Calculated properties

r²SCAN+rVV10 predicts that F₆HgZn₂ (Pbcn) has an electron band mass of 0.48 m_e.

r2SCAN gives vacancy-ordered double perovskite Br₆Cs₂Zr an electron band mass of 2.09 m_e.

r²SCAN+rVV10 predicts that CdO₈P₂Pb₂ (C2/c) has an electron band mass of 1.79 m_e.

r²SCAN+rVV10 gives HfO₄Sn (Cmmm) an electron band mass of 0.37 m_e.

r²SCAN+rVV10 predicts that Cl₆Na₂Sn (R3) has an electron band mass of 1.15 m_e.

r²SCAN+rVV10 gives Cl₆InLiTl₂ (Fm3̄m) an electron band mass of 0.56 m_e.

r2SCAN gives Br₆Na₂Te (R3̄) an electron band mass of 2.00 m_e.

r²SCAN+D4 predicts that tetragonal BiClO (P4/nmm) has an electron band mass of 0.37 m_e.

r²SCAN+rVV10 gives CaHgO₂ (R3̄m) an electron band mass of 0.65 m_e.

r²SCAN+rVV10 predicts that CaMgSn2O6 (R3) has an electron band mass of 0.35 m_e.

r²SCAN+rVV10 predicts that LuBiCl6 (R-3) has an electron band mass of 0.98 m_e.

r²SCAN+rVV10 gives F₇InPb (P1̄) an electron band mass of 0.53 m_e.